Computed values

Within r2SCAN+rVV10, amorphous B50Si29Zn14P7 oxide (remark: a learned potential made the glass) is found to have a P-wave velocity V_P of 4.57 km s⁻¹ and a shear wave velocity of 2.74 km s⁻¹.
Within r2SCAN+rVV10, glassy Si19.5Y14.4B2.2O63.9 (remark: a learned potential made the glass) is found to have a P-wave velocity V_P of 5.37 km s⁻¹ and a shear wave velocity of 2.94 km s⁻¹.